Calculations on Tl2MgPaSe4 in P2/m with r²SCAN+rVV10 yield a Tl 6s PDOS per atom integrated over occupied states of 1.9, an occupied Tl 6s band center relative to the valence band maximum of -5.45 eV, a Tl 6p PDOS per atom integrated over occupied states of 0.9, a Pa 6d PDOS per atom integrated over occupied states of 2.4, a Pa 5f PDOS per atom integrated over occupied states of 1.8 and an occupied Pa 5f band center relative to the valence band maximum of -0.99 eV.